DFT results

formula & symmetry & theory & result \\
\hline
monoclinic CuScS$_{2}$ & P2/m & DFT (r2SCAN) & average QTAIM charge of Cu 0.54 e; average QTAIM charge of Sc 1.84 e; average QTAIM charge of S -1.19 e \\
tetragonal Mg$_{6}$PdGa & I4/mmm & DFT (r2SCAN) & avg. Bader vol. (Mg) 14.2 Å^3; avg. Bader vol. (Pd) 38.8 Å^3; avg. Bader vol. (Ga) 33.0 Å^3 \\
triclinic AgMn(PO$_{4}$)$_{2}$ & P$\bar{1}$ & hybrid DFT (HSE06) & calculated band gap 0.9 eV \\
tetragonal Hf$_{4}$AlSn & I422 & DFT (r2SCAN) & abs. cross section per particle volume (small sphere in water, 400–700 nm) 14 μm²/μm³; abs. cross section per particle volume (small sphere in water, 700–1350 nm) 6.4 μm²/μm³ \\
monoclinic Fe$_{6}$OF$_{11}$ & Cm & r2SCAN+U & volume per atom 12 Å³/atom \\
orthorhombic Ti$_{3}$Ni$_{2}$Si$_{3}$ & Cmcm & DFT (r2SCAN) & incompressibility 176 GPa \\
triclinic La$_{2}$Ti$_{3}$O$_{9}$ & P$\bar{1}$ & DFT (r2SCAN) & electron m* (∥ a) 0.98 m_0; m$_{e}$* at 3° from the (010) plane normal 16 m_0 \\
hexagonal InTaS$_{2}$ & P6$_{3}$/mmc & r2SCAN+rVV10 & Im ε$_{inter}$ at ħω = 3 eV 11; Im ε$_{inter}$ at ħω = 5 eV 13 \\
trigonal LaAuAs & P3m1 & DFT (r2SCAN) & reflectance at 450 nm 39 %; reflectance at 550 nm 45 %; reflectance at 633 nm 47 %; reflectance at 650 nm 46 % \\
trigonal Ag$_{2}$HPO$_{4}$ & P3$_{1}$12 & DFT (r2SCAN) & average electron effective mass 0.56 m_0 \\
monoclinic RbPaSe$_{2}$Cl & P2$_{1}$/m & r2SCAN+rVV10 & electric field gradient (EFG) V$_{zz}$ at rubidium nuclei -2.15 ×10²¹ V/m²; quadrupole asymmetry parameter for rubidium 0.22; Rb quadrupolar coupling constant C$_{Q}$ (absolute value) 6.95 MHz; highest-frequency Rb NQR line 3.50 MHz; electric field gradient (EFG) V$_{zz}$ at chlorine nuclei 3.39 ×10²¹ V/m²; quadrupole asymmetry parameter for chlorine 0.15 \\
Y2Fe3Al14 & P63/mmc & DFT (r2SCAN) & volume per atom 16 Å³/atom \\